PBEsol on HSE06 geometries predicts that Mn on Al's site in wurtzite AlN [P63mc] (charge +1, spin 3/2, about Cs symmetry, nucleus: Al with 4 N at 1.87 to 1.93 Å, 3.15 Å from the atom with the most spin, mean of 2 alike) (remark: the isotropic part lacks core polarization) has an isotropic ²⁷Al hyperfine coupling a of 10.3 MHz and an axial ²⁷Al hyperfine coupling b (A∥ = a + 2b) of 1.00 MHz.
DD-PBE0 on HSE06 geometries predicts that Be on Al's site in alpha-Al2O3 [R-3c] (charge +2, spin 3/2, about C3 symmetry, nucleus: Al with 6 O at 1.85 to 1.97 Å, 1.92 Å from the atom with the most spin, mean of 3 alike) (remark: the isotropic part lacks core polarization) has an isotropic ²⁷Al hyperfine coupling a of -5.71 MHz and an axial ²⁷Al hyperfine coupling b (A∥ = a + 2b) of 0.44 MHz.